First-principles data

- GeSb₄Se₄ (P3̄m1, no. 164), indium-on-germanium substitution (In(Ge)), substituted fraction x = 1/4: LDA computed gap between the highest occupied and lowest unoccupied levels 0.000 eV
- Cd₄Hg₃SeTe₆ (P1, no. 1), arsenic-on-tellurium substitution (As(Te)) (site 3 of 6), substituted fraction x = 1/12: LDA computed gap between the highest occupied and lowest unoccupied levels 0.000 eV
- In₂Al₂N₃P (Pm, no. 6), neutral interstitial phosphorus (Pᵢ), supercell of 32 atoms: r2SCAN+SOC computed gap between the highest occupied and lowest unoccupied levels 0.000 eV
- 8H-silicon carbide, iron-on-silicon substitution (Fe(Si)) (site 1 of 4), 12.5% Fe substitution: LDA computed gap between the highest occupied and lowest unoccupied levels 0.068 eV
- NaMn₃O₆ (C2/m, no. 12): HSE (remark: doubtful) computed gap between the highest occupied and lowest unoccupied levels 1.318 eV
- In₄GaP₄Sb (Cm, no. 8): HSE (remark: doubtful: the cell isn't fully relaxed) computed gap between the highest occupied and lowest unoccupied levels 0.000 eV
- BaCo₃NiO₈ (R3̄m, no. 166), iridium-on-nickel substitution (Ir(Ni)), substituted fraction x = 1/4: GGA-PBEsol (remark: doubtful: the cell isn't fully relaxed) computed gap between the highest occupied and lowest unoccupied levels 0.000 eV
- tin telluride (Pnma, no. 62), aluminum-on-tin substitution (Al(Sn)), substituted fraction x = 1/16: r2SCAN+rVV10 computed gap between the highest occupied and lowest unoccupied levels 0.000 eV
- In4Ga2B2As7N (Cm), far pair: B3LYP computed gap between the highest occupied and lowest unoccupied levels 0.000 eV
- WMo₂S₃Se₃ (P3m1, no. 156), vanadium-on-molybdenum substitution (next to 3 S and 3 Se), substituted fraction x = 1/8: vdW-DF2 computed gap between the highest occupied and lowest unoccupied levels 0.000 eV
- Sn₃As₂Se₆ (P3̄, no. 147): rev-vdW-DF2 computed gap between the highest occupied and lowest unoccupied levels 0.000 eV
- In₄NAs₃ (P2₁, no. 4), iron-on-indium substitution (Fe(In)) (site 2 of 4), substituted fraction x = 1/16: HSE computed gap between the highest occupied and lowest unoccupied levels 0.000 eV, total magnetic moment per cell 3 Bohr magnetons, largest single-site spin moment (m_max) 3.437 Bohr magnetons